First-principles data

Formula; Space group; System; Functional; Remark; net magnetic moment μ [μB per atom]
Ni6CrSb; P4/mmm, no. 123; +1.6% [110] uniaxial strain; r²SCAN-L; -; 0.34
In3Ir2Co; P-3m1, no. 164; in the CoNi2In3 lattice; LDA; -; 0.08
Ni4Ti; R-3m, no. 166; -; PBEsol; doubtful; 0.27
Ni5PtFeMn; Amm2, no. 38; +1% [100] uniaxial strain; PBEsol; -; 1.20
Au5Ni4; I4/mmm, no. 139; -; WC; -; 0.15
Re2MnO8; P-3m1, no. 164; under biaxial strain of +1.5% in the (0001) plane, other dimensions fixed; r²SCAN+rVV10; not the ground state; 0.45
NiPtCo6; C2/m, no. 12; +2.4% [100] uniaxial strain; r2SCAN; -; 1.54
Ti2Mo5Co; Pmmm; -; HSE06; -; 0.15
VBaCl6; R-3, no. 148; moments aligned in the same direction; BLYP; -; 0.12
Ti3Cr2C2N3; I4mm; at 8 GPa; PBEsol; -; 0.27
YCu2O4; I41/a; -1.5% biaxial strain in the (001) plane; r2SCAN; -; 0.14
NiVBaP2; I-4m2, no. 119; under biaxial strain of +2% in the (001) plane, other dimensions fixed; PBEsol; -; 0.19
Ni4MnY2P3; P-4m2, no. 115; -; MS1; -; 0.39
Zn2Fe; I4/mmm, no. 139; UUD spin structure; r2SCAN; -; 0.30
CoRhScGe; F-43m, no. 216; under an applied pressure of 15 GPa; MS-B86bl; -; 0.25
Ni2Pt5Co2Pd; P2/m, no. 10; -1% [100] uniaxial strain; r2SCAN; -; 0.79
MnTiO4; P21/c, no. 14; biaxially strained by -2% in the (001) plane; PBEsol; -; 0.00
UO2Br; Cmcm; +2.4% uniaxial strain along [100]; optB86b-vdW+U; -; 0.25
MoNi2Te6; C2/m, no. 12; -; LDA; "not the ground state; doubtful: the cells may differ in a second way, such as a distortion that only some of them made, so their differences needn't come from the stated change"; 0.00
ordered Ta0.5Nb0.5Co2; P63mc, no. 186; spin-polarized, FM; LDA; -; 0.00
Ti4CrC2N3; I4mm; -; PBEsol; not the ground state; 0.08
Fe6Co2PtNi; P4mm; -; PBEsol; -; 2.05
epsilon-Pu; Im-3m; -; LDA; not the ground state; 5.58
AgFeO4; I-4, no. 82; biaxially strained by -0.8% in the (100) plane; LDA; -; 0.15